PBE0-D3(BJ) run on gas-phase reaction GaMe(OH)2 → Ga(OH)2 + Me finished: Ga-C distance to the leaving ligand in the reactant = 1.934 Å, total Wiberg-Mayer bond order to the leaving ligand = 0.88, relaxed force constant of the bond that breaks = 252 N/m, Bader charge on the leaving ligand in the reactant = -0.35 e, electronic dissociation energy to unrelaxed fragments = 361 kJ/mol
PBE0-D3(BJ) run on gas-phase reaction GaMe(OMe)2 → Ga(OMe)2 + Me finished: Ga-C distance to the leaving ligand in the reactant = 1.933 Å, total Wiberg-Mayer bond order to the leaving ligand = 0.90, relaxed force constant of the bond that breaks = 251 N/m, Bader charge on the leaving ligand in the reactant = -0.34 e, electronic dissociation energy to unrelaxed fragments = 361 kJ/mol
PBE0-D3(BJ) run on gas-phase reaction GaMe(NMe2)2 → Ga(NMe2)2 + Me finished: Ga-C distance to the leaving ligand in the reactant = 1.949 Å, total Wiberg-Mayer bond order to the leaving ligand = 0.90, relaxed force constant of the bond that breaks = 240 N/m, Bader charge on the leaving ligand in the reactant = -0.40 e, electronic dissociation energy to unrelaxed fragments = 368 kJ/mol
PBE0-D3(BJ) run on the gas-phase reaction GaMe2 → GaMe + Me finished: Ga-C distance to the leaving ligand in the reactant = 1.987 Å, total Wiberg-Mayer bond order to the leaving ligand = 0.91, relaxed force constant of the bond that breaks = 194 N/m, Bader charge on the leaving ligand in the reactant = -0.40 e, electronic dissociation energy to unrelaxed fragments = 191 kJ/mol
PBE0-D3(BJ) run on gas-phase reaction GaMe2(iBu) → GaMe2 + iBu finished: Ga-C distance to the leaving ligand in the reactant = 1.972 Å, total Wiberg-Mayer bond order to the leaving ligand = 0.85, relaxed force constant of the bond that breaks = 219 N/m, Bader charge on the leaving ligand in the reactant = -0.42 e, electronic dissociation energy to unrelaxed fragments = 340 kJ/mol
PBE0-D3(BJ) run on gas-phase reaction GaH2(tBu) → GaH2 + tBu finished: Ga-C distance to the leaving ligand in the reactant = 1.985 Å, total Wiberg-Mayer bond order to the leaving ligand = 0.83, relaxed force constant of the bond that breaks = 209 N/m, Bader charge on the leaving ligand in the reactant = -0.39 e, electronic dissociation energy to unrelaxed fragments = 299 kJ/mol
PBE0-D3(BJ) run on gas-phase reaction Ga(dmp)3 → Ga(dmp)2 + dmp, dmp: 3-dimethylaminopropyl finished: Ga-C distance to the leaving ligand in the reactant = 1.996 Å, Ga-N distance to the leaving ligand in the reactant = 4.819 Å, total Wiberg-Mayer bond order to the leaving ligand = 0.82, relaxed force constant of the bond that breaks = 202 N/m, Bader charge on the leaving ligand in the reactant = -0.48 e, electronic dissociation energy to unrelaxed fragments = 361 kJ/mol
PBE0-D3(BJ) run on gas-phase reaction Ga(iBu)Cl2 → GaCl2 + iBu finished: Ga-C distance to the leaving ligand in the reactant = 1.948 Å, total Wiberg-Mayer bond order to the leaving ligand = 0.88, relaxed force constant of the bond that breaks = 230 N/m, Bader charge on the leaving ligand in the reactant = -0.26 e, electronic dissociation energy to unrelaxed fragments = 338 kJ/mol
PBE0-D3(BJ) run on gas-phase reaction GaH3(C2H4) → GaH3 + C2H4 (remark: a ligand is only loosely held) finished: Ga-C distance to the leaving ligand in the reactant = 2.576 Å, total Wiberg-Mayer bond order to the leaving ligand = 0.35, Bader charge on the leaving ligand in the reactant = 0.07 e, electronic dissociation energy to unrelaxed fragments = 54 kJ/mol
PBE0-D3(BJ) run on gas-phase reaction Ga(tBu)3 → Ga(tBu)2 + tBu finished: Ga-C distance to the leaving ligand in the reactant = 2.016 Å, total Wiberg-Mayer bond order to the leaving ligand = 0.81, relaxed force constant of the bond that breaks = 185 N/m, Bader charge on the leaving ligand in the reactant = -0.41 e, electronic dissociation energy to unrelaxed fragments = 292 kJ/mol
PBE0-D3(BJ) run on gas-phase reaction GaMe2(CF3) → GaMe(CF3) + Me finished: Ga-C distance to the leaving ligand in the reactant = 1.946 Å, total Wiberg-Mayer bond order to the leaving ligand = 0.90, relaxed force constant of the bond that breaks = 241 N/m, Bader charge on the leaving ligand in the reactant = -0.39 e, electronic dissociation energy to unrelaxed fragments = 362 kJ/mol